the aqueous cleavage of the Ga-Sb bond of Ga(OH)2(H2O)-SbH2 (a cluster model of GaSb) by acid hydrolysis with H3O⁺, 3 further explicit waters, etchant at 1 mol/L, hydrolysis | ωB97M-V/SMD//B3LYP-D4 (remark: this method missed its lab check; includes the metal's uptake of water; the metal may hold too few waters) | free-energy change at 25 °C from the separated reactants to the intermediate with the bond unbroken and no new group besides water on the metal: 25.7 kJ mol⁻¹ | Gibbs energy ΔG of the post-reactive complex relative to the reactants at infinite separation (25 °C): 6.9 kJ mol⁻¹
aqueous cleavage of the Si-O bond of Si-OH at a corner of the cube Si8O12, whose other corners bear H (a cluster model of SiO2) by water (helped by H3PO4), associative pathway, 3 additional explicit waters, etchant concentration 1 mol/L | LC-ωPBE-D3(BJ)/SMD//B3LYP-D4 (remark: this method missed its lab check; a structure keeps a stray imaginary mode) | Gibbs free energy change for forming the intermediate adduct from the separated reactants at 25 °C: 58.6 kJ mol⁻¹
aqueous-phase Si–Br cleavage through H₃PO₄ attack on a Si(SiH₃)₃–Br cluster representing silicon after halogen etching, associative pathway, 3 additional explicit waters, etchant concentration 1 mol/L | ωB97M-V/C-PCM//B3LYP-D4 (remark: this method missed its lab check) | Gibbs free energy change for forming the intermediate adduct from the separated reactants at 25 °C: 0.3 kJ mol⁻¹ | Gibbs free energy ΔG at 25 °C of the second transition state, in which the Si–Br bond breaks and H is transferred, referenced to infinitely separated reactants: 15.9 kJ mol⁻¹
the aqueous cleavage of the Ga-N bond of GaCl2(H2O)-NH2 (a cluster model of GaN) by HF, 3 further explicit waters, etchant at 1 mol/L, a path on which the metal first binds the new group | ωB97M-V/SMD//B3LYP-D4 (remark: this method missed its lab check; includes the metal's uptake of water; the metal may hold too few waters) | relative Gibbs energy ΔG of the intermediate (bond uncleaved, incoming non-water group bound to the metal, 25 °C, separated reactants as zero): -1.6 kJ mol⁻¹ | Gibbs free energy ΔG at 25 °C of the second transition state, in which the Ga–N bond breaks and H is transferred, referenced to infinitely separated reactants: 40.2 kJ mol⁻¹
reaction of SiH(SiH₃)F-SiH₃ with H₂O₂/HF in water (Si-Si bond oxidation, silicon cluster model), 1 mol dm⁻³ preassociated etchant, 3 further water molecules treated explicitly, oxidation in more than one elementary step | DLPNO-CCSD(T)/CBS//B3LYP-D4 plus ωB97M-V/SMD solvation (remark: this method missed its lab check) | Gibbs free energy change for forming the intermediate adduct from the separated reactants at 25 °C: 55.2 kJ mol⁻¹ | Gibbs free energy of TS2 relative to the free reactants at 25 °C (2 Si–O bonds form, Si–Si breaks and O–O breaks): 87.6 kJ mol⁻¹ | Gibbs energy ΔG of the post-reactive complex relative to the reactants at infinite separation (25 °C): -512.2 kJ mol⁻¹
aqueous cleavage of the Si-Br bond of Si(SiH3)3-Br (a cluster model of silicon after a halogen's etch) by HO2⁻ (keeping its O-O bond), associative pathway, 3 additional explicit waters, etchant concentration 1 mol/L | ωB97M-V/SMD//B3LYP-D4 (remark: this method missed its lab check) | Gibbs free energy change for forming the intermediate adduct from the separated reactants at 25 °C: -67.2 kJ mol⁻¹